monoclinic ZrO2 [P21/c], Cl on O's site next to Mg on Zr's site, charge 0, spin 1/2, on the O site with 3 Zr at a mean 2.09 Å, about C1 symmetry, nucleus: Zr with 6 O at 2.05 to 2.25 Å and 1 Cl at 2.67 Å, 5.1 Å from the atom with the most spin; DFT-HSE06 (remark: this charge is never the stable one; the isotropic part lacks core polarization); axial ⁹¹Zr hyperfine coupling b (A∥ = a + 2b) -1.75 MHz